Q: What does RPBE ΔSCF on r2SCAN+rVV10 geometries give for a Cl atom (in Cl3OW; bonded to W, and to Ru of the surface; one of 2 alike) of reacted WOCl4 (split into Cl3OW (on O and Ru) and Cl (on Ru)) on (2×2)-O_hcp/Ru(0001) at θ_O = 0.25 (coverage = 0.99/nm2) (remark: not checked against measurements; other products may be lower)?
A: The core-level Cl 2p3/2 binding-energy shift (relative to Cl bonded to W in gaseous WOCl4, after adding the adsorbate-free surface's work function) is -2.27 eV.

Q: What does RPBE//r2SCAN+rVV10 give for the etch step *AgCl + *Cl → AgCl2(g) (the Ag is an adatom, and takes Cl from the terrace) on Ag(111) with 3.5×10¹⁴ cm⁻² Cl adsorbed on the terrace (A = 1.15 nm² per surface cell) (remark: not checked against measurements; the open-shell product is less sure)?
A: The reaction energy (to the separated products) is 1.62 eV and the desorption energy of the gaseous product (from its lowest adsorbed form found) is 1.96 eV.

Task: estimate the r2SCAN meta-GGA result for the recoil ejection of Cl from the surface of (2×1)-reconstructed silicon (100) surface with one chlorine atom bonded to each dimer atom (kick 50° from the outward normal at a random open azimuth to the Cl atom, which has 1 Cl-Si bond to the surface and is outermost, 1.18 nm² cell at 0 K).
Answer: length of its Cl-Si bond to the surface (before the kick) 2.06 Å and Bader charge of the kicked Cl (before the kick) -0.73 e

Task: estimate the r2SCAN on HSE06 geometries result for an oxygen vacancy in α-quartz GeO2 (P3121, #152) (charge +1, spin 1/2, about C1 symmetry, nucleus: O with 2 Ge at 1.74 to 1.77 Å, 1.77 Å from the atom with the most spin, the lower in isotropic coupling's size of 2 such) (remark: this charge is never the stable one; in a test radical the isotropic part was over 25% off the all-electron value).
Answer: isotropic ¹⁷O hyperfine coupling a -32.0 MHz and axial ¹⁷O hyperfine coupling b (A∥ = a + 2b) -22.9 MHz

Q: What does ωB97X-D3(BJ) give for the gas-phase reaction Al(CH3CH(CH3)O)(CH3)2 + Si(OH)(CH3)(OSiH3)2 → Al(OSi(CH3)(OSiH3)2)(CH3CH(CH3)O)(CH3) + CH4 (second reactant: a molecular model of a silanol beside a methyl; surface modeled: a low-k organosilicate) (remark: the new group bends back onto the metal, which a surface may not allow)?
A: The reaction entropy at 298 K and 1 bar is -115.5 J/(mol K) and the zero-point contribution to the reaction enthalpy is 8.1 kJ/mol.

Q: What does r2SCAN+rVV10 give for cation-anion co-doped HfO2 (Nb on 3.12% of metal sites, N on 1.56% of anion sites) in the antipolar orthorhombic Pbca phase (unstressed, disorder represented by a single Hf31NbO63N quasirandom cell)?
A: The effective coordination number of Nb is 5.8, the mean bond length of Nb is 2.047 Å, the effective coordination number of Hf is 6.9, the mean bond length of Hf is 2.134 Å, the effective coordination number of O is 3.5 and the mean bond length of O is 2.132 Å.

Q: What does r2SCAN meta-GGA give for an In atom (with a share of the trapped electrons; neighbours O at 2.09, 2.22, 2.25 and 2.47 Å; nearest metal Zn at 2.91 Å; 3.88 Å from the defect) at an O vacancy holding one H (charge -1; as H on metal; the missing O was bonded to 1 In and 3 Zn; nearest metals Zn at 2.0 Å, Zn at 2.1 Å, Zn at 2.4 Å, In at 2.5 Å and Zn at 3.1 Å) in amorphous In-Zn mixed oxide with a molar In-to-Zn ratio of 1:3 (remark: not checked against measurements; a learned potential made the glass; it may ionize in a larger cell; metals trap two of the electrons, and in HSE06 such forms are almost never as stable as charge +1; includes a lasting rearrangement of the glass; without the cell's charged background, about 0.2 eV higher per unit of positive charge; with the core hole its sign may differ)?
A: The initial-state In 1s binding-energy shift (relative to its element's mean in the defect-free film) is 0.31 eV and the initial-state In 1s binding-energy shift (relative to the same atom without the defect) is 0.49 eV.

Q: What does HSE06-D3(BJ)//r2SCAN+rVV10 give for the etch step CH3F(g) → CH3 (on 1 O) + F (on 1 Hf) (CH3F breaking its C-F bond) on bare monoclinic HfO2(-111) (1.31 nm² cell) (remark: not checked against measurements)?
A: The activation barrier (from the adsorbed state) is 1.64 eV, the transition-state energy (relative to the separated reactants) is 0.94 eV and the reverse barrier is 2.97 eV.

Q: What does DD-PBE0 give for O at an interstitial site in amorphous In-Ga oxide (In:Ga = 1:5 at. ratio) (remark: a learned potential made the glass; not checked against measurements, and a related check on crystals missed)?
A: The standard deviation over sites of the transition level (0/-2) is 0.22 eV and the standard deviation over sites of the transition level above valence band (0/-2) is 0.24 eV.

Q: What does r2SCAN+SOC give for Zr2InC MAX phase (P63/mmc) (r2SCAN structure)?
A: The product ρλ of resistivity and mean free path (constant mean free path, along a) is 16.1 ×10⁻¹⁶ Ω m², the product ρλ of resistivity and mean free path (constant mean free path, along c) is 80.4 ×10⁻¹⁶ Ω m² and the product ρλ of resistivity and mean free path (constant mean free path, from the conductivity's mean over directions) is 21.9 ×10⁻¹⁶ Ω m².

Task: estimate the transition-state theory on r2SCAN+rVV10 result for the reaction [C2H3O2]* + Ru(C6H6)(chd) → [C2H3O2]Ru(C6H6)* + chd (Ru(C6H6)(chd) = (benzene)(1,3-cyclohexadiene)ruthenium) at a full inhibitor layer of acetic acid (bound by AcOH + OH* → C2H3O2* + H2O; 0.7 per nm²) on methylated amorphous SiO2 (a model of SiOCH), with 2.8 Si-CH3 and 1.4 OH per nm² (1.45 nm² cell, gas at 10 Pa) (remark: not checked against measurements; from a constrained structure, not a true saddle; one patch of a glass that a learned potential made; the products lie above the transition state; the slab may have a lower form; with estimated vibrations).
Answer: log10 of the prefactor of the reaction from the adsorbed state in s⁻¹ (250 °C) 11.5 and log10 of the rate constant of the reaction from the adsorbed state in s⁻¹ (250 °C) -18.9

Task: estimate the optB86b-vdW on r2SCAN geometries result for vacancy-assisted indium migration in Al3Sc (Pm-3m, #221) (on the Al sublattice, in a pair with one Al vacancy) (remark: not checked against measurements).
Answer: solute-vacancy binding energy (positive if they attract) 0.16 eV